Calculated properties

| Crystal | Space group | Case | Method | Remark | Result |
|---|---|---|---|---|---|
| alpha-quartz SiO2 | P3221 | Hf on Si's site next to Sn on Si's site, charge +1, spin 1/2, about C1 symmetry, nucleus: Si with 4 O at 1.60 to 1.62 Å, 4.67 Å from the atom with the most spin | HSE06 hybrid DFT | - | net unpaired spin inside the atomic Voronoi polyhedron 0.000 electrons |
| 3C-SiC (F-43m) with V on 1.56% of the Si sites (7.6×10²⁰ cm⁻³) | - | periodic array of neutral dopants, at the undoped r2SCAN lattice, site symmetry -42m, no spin-orbit coupling | r2SCAN meta-GGA | not checked against measurements; another form is close in energy, and other methods may prefer it | doping-induced valence band edge shift (aligned at the host cores) -0.049 eV; spectral weight PKm(k) of the valence band edge state 96 %; vanadium character of the valence band edge 1.0 %; minority-spin VBM minus majority-spin VBM 0.003 eV; change in CBM energy due to doping, with the host atom cores as reference -0.001 eV; spectral weight PKm(k) of the conduction band edge state 94 % |
| *SiHF → *SiH + *F over Pt(111) | - | - | harmonic transition-state theory on optB88-vdW//rev-vdW-DF2 | the same calculation in rev-vdW-DF2 missed its lab check on barriers; the saddle has no imaginary mode on a rigid slab | log10 of the forward rate constant in s⁻¹ at 200 °C -6.6; log10 of the forward rate constant in s⁻¹ at 300 °C -3.3; log10 of the forward rate constant in s⁻¹ at 400 °C -0.9; log10 of the site-normalized backward rate constant in s⁻¹ at unit coverages, 300 °C 11.2 |
| a 5-atom Co cluster on bare α-MoO3(010) | - | lowest form found, unreacted with the surface | rev-vdW-DF2 | the same calculation in r2SCAN+rVV10 missed its lab check; an atom lies within the surface; includes the cost of raising sunken adatoms to the surface; the flat form isn't level | energy gain per atom on clustering of isolated adatoms (positive if clustering is favorable) -0.44 eV |
| diamond cubic Si | Fd-3m, no. 227 | O_i–Au_Si, total spin moment of 1 μB in the 0 charge state and 0 μB in the -1 charge state | HISS | such values missed their lab check | photon energy of vertical emission on electron capture at charge 0, if radiative 0.41 eV; vertical photoionization energy for electron emission from charge state -1 0.70 eV; vertical optical emission energy, defect to valence band, charge -1 before capture 0.72 eV; vertical photoionization energy for hole emission from charge state 0 1.01 eV |
| β-Si3N4(0001) (NH2: 6.0 nm⁻², NH: 6.0 nm⁻²) | - | band of the antisymmetric N-C stretch of CH3 bonded to N (2 modes per cell) at the reacting site after the step N-H* + SiMe2(NMe2)2 → N-SiMe(NMe2)2* + CH4, 1.5 nm² supercell | r2SCAN+rVV10 | not checked against measurements; the product may have lower forms | per-cell infrared absorption intensity for light polarized normal to the surface 22 km/mol |
| w-AlN | - | Na_Al defect, charge +1, spin 3/2, about C3v symmetry, nucleus: N with 4 Al at 1.88 to 1.90 Å, 5.12 Å from the atom with the most spin, mean of 3 alike | DD-PBE0 on HSE06 geometries | - | isotropic hyperfine parameter A_iso of ¹⁴N 0.27 MHz; ¹⁴N dipolar HFCC A_dip (A∥ = A_iso + 2A_dip) 0.37 MHz; e²Qq/h (¹⁴N) 0.06 MHz; net unpaired spin inside the atomic Voronoi polyhedron 0.018 electrons |
| clean (100)-oriented TiN surface | - | C atom (in C3H7O; bonded to H, O and 2 C) of the adsorbed product of the step Ti(OiPr)4 → Ti(OiPr)3* + OiPr*, coverage 0.86 × 10¹⁴ cm⁻² | r2SCAN+rVV10 | not fully relaxed in its magnetic state; the product may have lower forms | C–H bond length 1.11 Å; C–O bond length 1.39 Å; interatomic distance between bonded C atoms 1.53 Å; vertical distance above the highest heavy atom of the adsorbate-free surface 3.0 Å |
| CH2NC at Ni-terminated Ni2Si(100) (δ phase, b < a < c axis convention) precovered by 15.3 Si per nm² | - | 1.05 nm² surface supercell | rev-vdW-DF2 | - | nearest-neighbour C_ads–Si_surf distance 1.88 Å; d_max(C-N) within the adsorbate 1.44 Å; d_max(C-H) within the adsorbate 1.11 Å |
| 4H-SiC | - | Ru_Si defect, at the h site of Si, total magnetic moment 0 μ_B for q = 0 and 1 μ_B for q = -1 | HISS | such barriers missed their lab check, and real ones can be far lower | classical barrier to electron trapping by the defect in charge state 0, from configuration-coordinate curves 0.10 eV; Eb (Marcus), electron capture, q = 0 0.09 eV |
| Ga-Zn-O in the amorphous phase (Ga:Zn at. ratio 1:5) | - | O atom (bonded to 2 Ga and 1 Zn; 3.11 Å from the defect) at interstitial H (charge -1; as H on metal; nearest metals Zn at 1.6 Å, Zn at 1.7 Å, Zn at 2.5 Å, Zn at 3.0 Å and Ga at 3.0 Å) | r2SCAN meta-GGA | such values missed their lab check; a learned potential made the glass; usually not the lowest form at this charge; includes a lasting rearrangement of the glass | NQCC C_Q for ¹⁷O 5.04 MHz; EFG asymmetry parameter η 0.30 |
| reconstructed variant of OH-bearing amorphous InGaZnO4 | - | recoil ejection of Zn from the surface, kick along the outward normal to the Zn atom, which has 4 Zn-O bonds to the surface and lies 1.66 Å below the highest atom, 1.16 nm² cell at 0 K, one trajectory after a recoil of 14.99 eV, the departing fragment being the kicked atoms with any ligands that hung on them, less any that have broken away | r2SCAN molecular dynamics | a learned potential made the glass | kinetic energy of the departing fragment along the surface normal at t = 70.69 fs 3.00 eV; kinetic energy of the departing fragment along the surface normal at t = 90.19 fs 2.10 eV; kinetic energy of the departing fragment along the surface normal at t = 111.19 fs 1.26 eV; kinetic energy of the departing fragment along the surface normal at t = 154.89 fs 0.30 eV |
| zinc-blende GaAs | F-43m | N on As's site next to interstitial H, net spin 1 μB at charge 0 and 0 μB at charge -1, in a metastable form at charge -1 | DD-r2SCAN | one charge would lose its carrier to a band | configuration-coordinate difference ΔQ between the q = 0 and q = -1 equilibrium geometries 3.11 amu^½ Å; ΔR_max between charge states 0 and -1 0.31 Å |
| *CH2C(C)C(CH3)CO + *O → *CHC(C)C(CH3)CO + *OH on Ru(10-15) | - | - | optB88-vdW//rev-vdW-DF2 | the same calculation in rev-vdW-DF2 missed its lab check; the barrier may be far too high, as the path may not begin at the reactant's lowest pose | Ea relative to separately adsorbed reactants 1.98 eV |
| an O vacancy near the interface of SiO2 on relaxed Si0.25Ge0.75(001) | - | 0.1 Å into the Si0.25Ge0.75 from interface 1, total charge 0, reaction: Si-Si + HF → Si-F + H-Si | r2SCAN meta-GGA | one path at one site in one model; an end point may not be fully relaxed; the path dips below its start; the path dips below its end; only H's modes are counted; not checked against measurements | zero-point energy contribution to the forward reaction barrier for hydrogen (¹H) -0.145 eV; ΔE_ZPE‡ (forward, D) -0.103 eV; ΔE_ZPE,rev (H) -0.092 eV; ΔZPE‡_rev (D) -0.065 eV; zero-point energy of the products minus that of the reactants, with hydrogen -0.053 eV; ZPE correction to ΔE_rxn with D in place of H -0.037 eV |
| Br adsorbed on clean Mo(211), coverage 16.5 nm⁻² | - | removal of one surface atom as MoBr2(g), surface unit cell of 0.97 nm² | rev-vdW-DF2//r2SCAN+rVV10 | not checked against measurements; a rebuilt layer, which a real surface needn't reach; an upper bound | lowest removal energy found among the sites, with any ligands supplied by the surface 4.57 eV |
| pristine Ta(110) | - | surface Ta atom (bonded to 10 Ta, and to Zn of the adsorbate; level with the adsorbate-free surface's top heavy atom; one of 3 alike) beside reacted ZnEt2 (split into C2H5Zn (on Ta) and C2H5 (on Ta)), coverage 0.81 × 10¹⁴ cm⁻² | r2SCAN+rVV10 | other products may be lower | length of the shortest tantalum–tantalum bond 2.76 Å; largest bond length d(Ta–Ta) 3.31 Å; surface–adsorbate Ta–Zn bond length 2.88 Å |
| adsorbed C2H4 on hydroxylated bixbyite-type Y2O3(111), 3.1 bridging OH/nm² | - | molecular adsorbate, areal density 0.52 nm⁻² | rev-vdW-DF2//r2SCAN+rVV10 | not checked against measurements | adsorbate binding energy Eb (more negative = stronger binding) -0.39 eV |
| fluorinated MgO(111), with 13.1 F per nm² | - | reaction MgCl* + F* → Mg vacancy + MgFCl(g) at a top Mg atom (originally bonded to 3 O and 3 F), surface unit cell of 1.22 nm² | ωB97M-V//r2SCAN+rVV10 | not checked against measurements | desorption energy of the volatile etch product 6.09 eV |
| reaction Cu(dmap)2* + H* → Cu(dmap)* + Hdmap* on Al/Cu-terminated η2-CuAl(001) (axes b < c < a) | - | Hdmap: 1-dimethylamino-2-propanol, dmap: 1-dimethylamino-2-propoxide | harmonic transition-state theory on r2SCAN+rVV10//rev-vdW-DF2 | the same calculation in rev-vdW-DF2 missed its lab check on barriers | lg(kf/s⁻¹) at 200 °C, site-normalised, unit coverages -5.8; lg(kf/s⁻¹) at 300 °C, site-normalised, unit coverages -2.1; lg(kf/s⁻¹) at 400 °C, site-normalised, unit coverages 0.4; log10 of the site-normalized backward rate constant in s⁻¹ at unit coverages, 300 °C 2.1 |
| Al3Hf | I4/mmm, no. 139 | free-standing 0.45 nm thick (101) film, D022, 5 layers thick, both faces Al-terminated, termination plane 0.90 Å over the next Al layer, T = 300 K, conduction along [010] | RPBE on rescaled r2SCAN geometries | not checked against measurements | ballistic conductance per width G/W at -0.2 eV relative to the Fermi level 3.13 G₀/nm; ballistic conductance per width G/W at -0.1 eV relative to the Fermi level 3.24 G₀/nm; ballistic conductance per width G/W at +0.1 eV relative to the Fermi level 5.36 G₀/nm; ballistic conductance per width G/W at +0.2 eV relative to the Fermi level 5.58 G₀/nm |
| aqueous conversion of [Ce(C2H6O7P2)(H2O)7]²⁺ (tricapped trigonal prismatic, singlet, ligand bound by 2 phosphoryl O, protonated at alcohol O and phosphoryl O ×2) to [Ce(C2H7O7P2)(OH)(H2O)6]²⁺ (tricapped trigonal prismatic, singlet, ligand bound by 2 phosphoryl O, protonated at alcohol O and phosphoryl O ×3) | - | balanced by liquid water; ligand, in any protonation state: 1-hydroxyethane-1,1-diphosphonate | ωB97M-V/SMD//B3LYP-D4 with 12 explicit outer waters and a learned potential's vibrations | not checked against measurements; unsure by about 10 kJ/mol | change in standard Gibbs free energy at 25 °C 28.0 kJ mol⁻¹ |
| gas-phase oxidative addition Pt(acac)2 + CH3CH2I → Pt(C2H5)(acac)2I | - | acac: acetylacetonate | ωB97M-V//ωB97X-D3(BJ) | this method missed its lab check on transition metals' reaction enthalpies | ΔH_rxn at 298 K -27.4 kJ mol⁻¹; ΔrG(100 °C, 1 bar) 38.8 kJ mol⁻¹; ΔrG(200 °C, 1 bar) 57.4 kJ mol⁻¹; ΔrG(300 °C, 1 bar) 76.0 kJ mol⁻¹; ΔrG(400 °C, 1 bar) 94.5 kJ mol⁻¹ |
| pristine W(110) | - | C atom (bonded to H, 2 C and Ru; one of 4 alike) of intact adsorbed (2,4-dimethylpentadienyl)(ethylcyclopentadienyl)ruthenium, coverage 0.88 × 10¹⁴ cm⁻² | r2SCAN on r2SCAN+rVV10 geometries | partly dissociated, with a bond stretched by over 18% | Q_Bader of C (ground state) -0.09 e; initial-state ΔBE(C 1s) range across like atoms (max − min) 0.19 eV |